hexagonal VW3C4 (No. 194) | HSE | calculated band gap: 0.00 eV
hexagonal CuBeAlSi2S7 (No. 169) | HSE | calculated band gap: 2.78 eV
orthorhombic Ca3Hf2O7 (No. 36) | HSE | calculated band gap: 6.16 eV
orthorhombic Hf3N2 (No. 71) | r²SCAN+rVV10 | calculated band gap: 0.00 eV
tetragonal silicon dioxide (SiO2) (No. 122) | HSE | calculated band gap: 7.71 eV [lab value: SiO2 (amorphous): band gap 8.8 eV (photoconductivity threshold taken as the gap)]
InAl3N4 (I-42m) | HSE | calculated band gap: 3.80 eV
MgIn2F4 (P42/mbc) | HSE | calculated band gap: 2.16 eV
Zr2Ta2GaB6 (Cmmm) | r²SCAN | calculated band gap: 0.00 eV